{"formula": "Zr2AgZn6", "sg": "#191", "xc": "PBEsol", "remark": "without LO-TO splitting", "highest phonon wavenumber at q = 0 (without LO–TO splitting) [cm-1]": 235}
{"formula": "Ag2GeSn", "sg": "P4/mmm", "xc": "LDA", "ΔEf [eV per atom]": 0.13}
{"formula": "As2SSe2", "sg": "#12", "xc": "LDA", "ΔEf [eV per atom]": -0.16}
{"formula": "Mg2CdZnO4", "sg": "#115", "case": "ε_[001] = +1%, uniaxial", "xc": "SevenNet-0 (machine-learned potential)", "cell volume per atom [Å^3/atom]": 13.4}